DFT results

optB88-vdW//r2SCAN+rVV10 run on bare W(110), reaction HfCp(NMe2)3 → Hf(C5H5)(NMe2)2* + NMe2* (HfCp(NMe2)3 = (cyclopentadienyl)tris(dimethylamido)hafnium), 1.13 nm² cell (remark: r2SCAN+rVV10 missed its lab check on barriers; crowded by its periodic images) finished: transition-state energy relative to the separated reactants = -2.23 eV
r2SCAN+rVV10 run on Ru (0001), bare, reaction Ru(C6H6)(chd) → Ru(chd)* + C6H6* (Ru(C6H6)(chd) = (benzene)(1,3-cyclohexadiene)ruthenium) at a full inhibitor layer of butanethiol (bound by BuSH → C4H9S* + ½ H2; 5.7 per nm²), 1.57 nm² cell (remark: not checked against measurements; a surface atom is drawn up, over an unknown barrier; the top may be a constrained point on the way into the layer) finished: transition-state energy relative to the separated reactants = 6.94 eV, change in transition-state energy on inhibition, inhibited minus uninhibited, most favourable site on each surface = 10.03 eV
r2SCAN+rVV10 run on NH2/NH-terminated amorphous Si3N4 (4.3 NH2/nm², 4.3 NH/nm²), reaction [C6H5O]* + MoO2Cl2 → Cl* + [C6H5O]MoO2Cl at a full inhibitor layer of phenol (bound by phenol → C6H5O* + H*; 1.7 per nm²), less one molecule per cell,, 1.16 nm² cell (remark: not checked against measurements; its edge-sharing tetrahedra may be unusually reactive; one patch of a glass that a learned potential made; the slab has a lower form) finished: transition-state energy relative to the separated reactants = 0.66 eV, ΔE‡ (from the adsorbed state) = 2.11 eV, adsorbed-product state energy with respect to the isolated reactants = -0.54 eV, reaction energy to the fully separated products, referenced to the separated reactants = 0.36 eV
rev-vdW-DF2//r2SCAN+rVV10 run on Mo (110), bare, reaction MoO2Cl2 → MoO2Cl2* (between the inhibitors) at a full inhibitor layer of hexafluoroacetylacetone (enol) (bound by Hhfac → C5HO2F6* + ½ H2; 2.6 per nm²), 1.54 nm² cell (remark: not checked against measurements; the inhibitors move aside, over an unknown barrier; the top may be a constrained point on the way into the layer) finished: transition-state energy relative to the separated reactants = 0.92 eV, ΔE‡ (from the adsorbed state) = 1.22 eV